{"formula": "clean Si(100)-p(2×2) with buckled dimers", "case": "N atom (bonded to 2 C and Si, and to Si of the surface; one of 2 alike) of intact adsorbed SiH(NMe2)3, adsorbate coverage of 0.85 per nm²", "xc": "r2SCAN ΔSCF on r2SCAN+rVV10 geometries", "remark": "its lab check passed, but had no case like this; at best metastable, as a reacted form is lower", "N 1s binding energy (referenced to the vacuum level of the adsorbate-free surface, calibrated to one measured line) [eV]": 405.94}
{"formula": "AlN(10-10) with 1 ML of NH2 on Al and 1 ML of H on N (1 ML = one per top-layer atom of that element)", "case": "surface N atom (bonded to 3 Al, and to Al of the adsorbate; 1.7 Å below the adsorbate-free surface's top heavy atom) beside the adsorbed product of the step N-AlMe(OiPr)* + NH3 → N-Al(NH2)(OiPr)* + CH4 (earlier: AlMe2(OiPr) monomer binds at N-H and loses Me as CH4), adsorbate coverage of 1.08 per nm²", "xc": "PBEsol ΔSCF on r2SCAN+rVV10 geometries", "remark": "its lab check passed, but had no case like this; the product may have lower forms", "N 1s binding energy (referenced to the vacuum level of the adsorbate-free surface, calibrated to one measured line) [eV]": 401.07, "N 1s CLS relative to the substrate component [eV]": 0.13}
{"formula": "bare Mo(110) slab", "case": "N atom (in C8H24N4Ta; bonded to 2 C and Ta, and to Mo of the surface; one of 3 alike) of the adsorbed product of the step Ta(NMe2)5 → Ta(NMe2)4* + NMe2*, adsorbate coverage of 0.89 per nm²", "xc": "RPBE ΔSCF on r2SCAN+rVV10 geometries", "remark": "its lab check passed, but had no case like this; the product may have lower forms", "N 1s binding energy (referenced to the Fermi level, calibrated to one measured line) [eV]": 399.19}
{"formula": "bare NiAl(110) surface", "case": "N atom (bonded to N, and to Al and 2 Ni of the surface) of intact adsorbed N2O, adsorbate coverage of 1.08 per nm²", "xc": "RPBE ΔSCF on r2SCAN+rVV10 geometries", "remark": "its lab check passed, but had no case like this; at best metastable, as a reacted form is lower", "N 1s binding energy (referenced to the Fermi level, calibrated to one measured line) [eV]": 398.08}
{"formula": "SiO2(101) (α-cristobalite, single SiOH: 4.9 nm⁻²)", "case": "N atom (in C6H20HfN3O3Sn; bonded to 2 C and Sn; one of 2 alike) of the adsorbed product of the step Hf-O-H* + Sn(NMe2)4 → Hf-O-Sn(NMe2)3* + HNMe2 (earlier: HfCl4 binds at O-H and loses Cl as HCl, then H2O replaces the grafted group's Cl with OH, releasing HCl (three times)), adsorbate coverage of 0.61 per nm²", "xc": "PBEsol ΔSCF on r2SCAN+rVV10 geometries", "remark": "its lab check passed, but had no case like this; the product may have lower forms", "N 1s binding energy (referenced to the vacuum level of the adsorbate-free surface, calibrated to one measured line) [eV]": 404.24}
{"formula": "clean β-Si3N4(0001) surface", "case": "surface N atom (bonded to 2 Si, and to C of the adsorbate; 0.4 Å below the adsorbate-free surface's top heavy atom) beside intact adsorbed CO, adsorbate coverage of 0.67 per nm²", "xc": "PBEsol ΔSCF on r2SCAN+rVV10 geometries", "remark": "its lab check passed, but had no case like this; the surface is metastable, as it has a lower form; less sure, as electrons probably drifted into a level that the hole pulls down", "N 1s binding energy (referenced to the vacuum level of the adsorbate-free surface, calibrated to one measured line) [eV]": 404.46, "N 1s CLS relative to the substrate component [eV]": 1.65}
{"formula": "a-HfO2 functionalized with OH at 6.7 groups/nm²", "case": "N atom (bonded to H, N and C; donating an H bond to O) of intact adsorbed benzotriazole, adsorbate coverage of 0.84 per nm²", "xc": "PBEsol ΔSCF on r2SCAN+rVV10 geometries", "remark": "its lab check passed, but had no case like this; one small patch, and a learned potential made the glass", "N 1s binding energy (referenced to the vacuum level of the adsorbate-free surface, calibrated to one measured line) [eV]": 405.74}
{"formula": "gaseous tris(dimethylamido)aluminium dimer ([Al(NMe2)3]2)", "case": "N atom (bonded to 2 C and 2 Al; one of 2 alike), isolated molecule", "xc": "HSE06 ΔSCF on r2SCAN+rVV10 geometries", "remark": "its lab check passed, but lacked some of these elements", "N 1s BE (vs. E_vac, one-point calibration to experiment) [eV]": 404.29, "N 1s XPS peak shift in binding energy, referenced to N with 3 bonded H neighbours in NH3 vapour [eV]": -1.23}